Calculated properties

low-density non-crystalline InGaZnO₄ (mass density 5.24 g/cm³), In atom (neighbours O at 2.10, 2.12, 2.13, 2.13 and 2.20 Å; nearest metal Ga at 2.91 Å; 2.89 Å from the defect) at interstitial H (charge +1; as a hydroxyl; nearest metals In at 2.6 Å, In at 2.6 Å, In at 2.9 Å, Ga at 3.1 Å and In at 3.1 Å) by HSE06 ΔSCF on r2SCAN geometries (remark: not checked against measurements; a learned potential made the glass; without the cell's charged background, about 0.2 eV higher per unit of positive charge) => EB(In 3d) − ⟨EB(In 3d, defect-free film)⟩ 0.35 eV